DFT results

a-InGaZnO4 cooled at a rate of 3 × 10¹² K/s, Zn atom (bonded to 4 O; 2.37 Å from the defect) at interstitial H (charge -1; as a hydroxyl; nearest metals Ga at 2.3 Å, Zn at 2.4 Å, Zn at 2.5 Å, Zn at 2.6 Å and In at 2.6 Å) by DFT-r2SCAN (remark: not checked against measurements; a learned potential made the glass; it may ionize in a larger cell; metals trap two of the electrons, and in HSE06 such forms are almost never as stable as charge +1; without the cell's charged background, about 0.2 eV higher per unit of positive charge; with the core hole its sign may differ) -> initial-state Zn 1s binding-energy shift (relative to its element's mean in the defect-free film) -0.21 eV, initial-state Zn 1s binding-energy shift (relative to the same atom without the defect) 0.14 eV
amorphous InGaZnO_x (In/Ga/Zn molar ratio 2/1/3), Zn atom (bonded to 4 O; 2.14 Å from the defect) at an O vacancy (charge +2; the missing O was bonded to 3 In and 1 Zn; nearest metals Zn at 2.1 Å, In at 2.2 Å, In at 2.4 Å, In at 2.6 Å and In at 3.5 Å) by DFT-r2SCAN (remark: not checked against measurements; a learned potential made the glass; includes a lasting rearrangement of the glass; without the cell's charged background, about 0.2 eV higher per unit of positive charge; with the core hole its sign may differ) -> initial-state Zn 1s binding-energy shift (relative to its element's mean in the defect-free film) 0.34 eV, initial-state Zn 1s binding-energy shift (relative to the same atom without the defect) 0.20 eV
amorphous In-Zn mixed oxide with a molar In-to-Zn ratio of 1:3, Zn atom (bonded to 4 O and 1 H; to 4 O without the defect; 2.02 Å from the defect) at interstitial H (charge -1; as H on metal; nearest metals Zn at 1.6 Å, Zn at 1.7 Å, Zn at 2.0 Å, Zn at 2.6 Å and Zn at 3.4 Å) by DFT-r2SCAN (remark: not checked against measurements; a learned potential made the glass; usually not the lowest form at this charge; without the cell's charged background, about 0.2 eV higher per unit of positive charge; with the core hole its sign may differ) -> initial-state Zn 1s binding-energy shift (relative to its element's mean in the defect-free film) -0.14 eV, initial-state Zn 1s binding-energy shift (relative to the same atom without the defect) -0.03 eV
amorphous InGaZnO_x (In/Ga/Zn molar ratio 1/1/4), Zn atom (bonded to 4 O; 3.38 Å from the defect) at an O vacancy with one H 2.1 Å away (charge -1; as H on metal; the missing O was bonded to 1 Ga and 2 Zn; the metals nearest to the vacant site are Ga at 1.5 Å, Zn at 1.6 Å, Zn at 1.9 Å, Ga at 3.3 Å and Zn at 3.4 Å) by DFT-r2SCAN (remark: not checked against measurements; a learned potential made the glass; it may ionize in a larger cell; metals trap two of the electrons, and in HSE06 such forms are almost never as stable as charge +1; without the cell's charged background, about 0.2 eV higher per unit of positive charge; with the core hole its sign may differ) -> initial-state Zn 1s binding-energy shift (relative to its element's mean in the defect-free film) 0.22 eV, initial-state Zn 1s binding-energy shift (relative to the same atom without the defect) -0.29 eV
amorphous In-Zn mixed oxide with a molar In-to-Zn ratio of 1:2, Zn atom (neighbours O at 1.96, 1.96 and 2.03 Å; H at 1.62 Å; nearest metal In at 2.80 Å; 1.62 Å from the defect) at an O vacancy holding one H (charge -1; as H on metal; the missing O was bonded to 2 In and 2 Zn; nearest metals In at 1.9 Å, Zn at 2.1 Å, Zn at 2.1 Å, In at 2.2 Å and Zn at 3.5 Å) by DFT-r2SCAN (remark: not checked against measurements; a learned potential made the glass; it may ionize in a larger cell; metals trap two of the electrons, and in HSE06 such forms are almost never as stable as charge +1; without the cell's charged background, about 0.2 eV higher per unit of positive charge; with the core hole its sign may differ) -> initial-state Zn 1s binding-energy shift (relative to its element's mean in the defect-free film) 0.57 eV, initial-state Zn 1s binding-energy shift (relative to the same atom without the defect) 0.30 eV
amorphous InGaZnO_x (In/Ga/Zn molar ratio 5/1/3), Zn atom (bonded to 4 O; 3.45 Å from the defect) at an O vacancy (charge 0; the missing O was bonded to 1 In, 1 Ga and 1 Zn; nearest metals Ga at 1.4 Å, Zn at 1.6 Å, In at 2.1 Å, Zn at 3.3 Å and Zn at 3.4 Å) by DFT-r2SCAN (remark: not checked against measurements; a learned potential made the glass; with the core hole its sign may differ) -> initial-state Zn 1s binding-energy shift (relative to its element's mean in the defect-free film) 0.26 eV, initial-state Zn 1s binding-energy shift (relative to the same atom without the defect) -0.12 eV
amorphous InGaZnO_x (In/Ga/Zn molar ratio 3/2/1), Zn atom (bonded to 4 O; to 5 O without the defect; 2.12 Å from the defect) at an O vacancy holding one H (charge +1; as H on metal; the missing O was bonded to 2 In, 1 Ga and 1 Zn; nearest metals Ga at 1.8 Å, Zn at 2.1 Å, In at 2.2 Å, In at 2.5 Å and In at 3.4 Å) by DFT-r2SCAN (remark: not checked against measurements; a learned potential made the glass; without the cell's charged background, about 0.2 eV higher per unit of positive charge; with the core hole its sign may differ) -> initial-state Zn 1s binding-energy shift (relative to its element's mean in the defect-free film) 0.25 eV, initial-state Zn 1s binding-energy shift (relative to the same atom without the defect) 0.43 eV
amorphous In-Zn oxide (In:Zn = 1:1), Zn atom (bonded to 4 O; 3.50 Å from the defect) at an O vacancy (charge 0; the missing O was bonded to 1 In and 2 Zn; nearest metals In at 1.2 Å, Zn at 1.8 Å, Zn at 1.8 Å, In at 3.4 Å and Zn at 3.5 Å) by DFT-r2SCAN (remark: not checked against measurements; a learned potential made the glass; with the core hole its sign may differ) -> initial-state Zn 1s binding-energy shift (relative to its element's mean in the defect-free film) -0.13 eV, initial-state Zn 1s binding-energy shift (relative to the same atom without the defect) -0.31 eV
amorphous In-Zn mixed oxide with a molar In-to-Zn ratio of 2:1, Zn atom (bonded to 4 O; to 5 O without the defect; 3.06 Å from the defect) at two interstitial H from a split H2 (charge 0; as one H on metal and a hydroxyl; the metals nearest to either H are Zn at 1.7 Å, In at 2.1 Å, In at 2.6 Å, In at 2.8 Å and In at 2.9 Å) by DFT-r2SCAN (remark: not checked against measurements; a learned potential made the glass; with the core hole its sign may differ) -> initial-state Zn 1s binding-energy shift (relative to its element's mean in the defect-free film) 0.04 eV, initial-state Zn 1s binding-energy shift (relative to the same atom without the defect) 0.15 eV
amorphous Ga-Zn mixed oxide with a molar Ga-to-Zn ratio of 1:2, Zn atom (bonded to 5 O; 3.77 Å from the defect) at interstitial H (charge -1; as H on metal; nearest metals Zn at 1.6 Å, Zn at 1.7 Å, Zn at 2.0 Å, Zn at 2.7 Å and Zn at 3.4 Å) by DFT-r2SCAN (remark: not checked against measurements; a learned potential made the glass; usually not the lowest form at this charge; without the cell's charged background, about 0.2 eV higher per unit of positive charge; with the core hole its sign may differ) -> initial-state Zn 1s binding-energy shift (relative to its element's mean in the defect-free film) -0.72 eV, initial-state Zn 1s binding-energy shift (relative to the same atom without the defect) -0.15 eV
amorphous InGaZnO_x (In/Ga/Zn molar ratio 2/1/2), Zn atom (bonded to 3 O; to 4 O without the defect; 1.73 Å from the defect) at an O vacancy with one H 3.5 Å away (charge -1; as H on metal; the missing O was bonded to 2 In and 1 Zn; the metals nearest to the vacant site are In at 1.6 Å, Zn at 1.7 Å, Zn at 1.8 Å, In at 3.6 Å and Zn at 4.0 Å) by DFT-r2SCAN (remark: not checked against measurements; a learned potential made the glass; metals trap two of the electrons, and in HSE06 such forms are almost never as stable as charge +1; without the cell's charged background, about 0.2 eV higher per unit of positive charge; with the core hole its sign may differ) -> initial-state Zn 1s binding-energy shift (relative to its element's mean in the defect-free film) 0.89 eV, initial-state Zn 1s binding-energy shift (relative to the same atom without the defect) 0.96 eV
amorphous InGaZnO_x (In/Ga/Zn molar ratio 1/3/6), Zn atom (bonded to 4 O; 2.86 Å from the defect) at an O vacancy holding one H (charge +1; as H on metal; the missing O was bonded to 4 Zn; nearest metals Zn at 2.0 Å, Zn at 2.0 Å, Zn at 2.9 Å, Zn at 2.9 Å and Zn at 3.3 Å) by DFT-r2SCAN (remark: not checked against measurements; a learned potential made the glass; without the cell's charged background, about 0.2 eV higher per unit of positive charge; with the core hole its sign may differ) -> initial-state Zn 1s binding-energy shift (relative to its element's mean in the defect-free film) 0.54 eV, initial-state Zn 1s binding-energy shift (relative to the same atom without the defect) 0.28 eV